DFT results

Ru(0001) with a quarter monolayer of atomic oxygen adsorbed at hcp hollows in a (2×2) arrangement, Si atom (bonded to H and 2 N, and to O and Ru of the surface) of intact adsorbed SiH2(NMe2)2, surface coverage 0.99 nm⁻² | r2SCAN+rVV10 (remark: at best metastable, as a reacted form is lower; a bond of the surface opens) | internuclear distance of the silicon-hydrogen bond 1.50 angstrom | min. Si-N bond distance 1.94 angstrom | longest Si-N bond distance 1.96 angstrom | silicon–oxygen bond distance to the surface 1.65 angstrom | silicon–ruthenium bond distance to the surface 2.64 angstrom | z − z(top heavy atom of the adsorbate-free surface) 1.1 angstrom
pristine MgO(100), Si atom (bonded to H and 3 Cl, and to O of the surface) of intact adsorbed SiHCl3, surface coverage 0.71 nm⁻² | r2SCAN+rVV10 (remark: a bond of the surface opens) | internuclear distance of the silicon-hydrogen bond 1.47 angstrom | min. Si-Cl bond distance 2.11 angstrom | longest Si-Cl bond distance 2.29 angstrom | silicon–oxygen bond distance to the surface 1.66 angstrom | z − z(top heavy atom of the adsorbate-free surface) 2.3 angstrom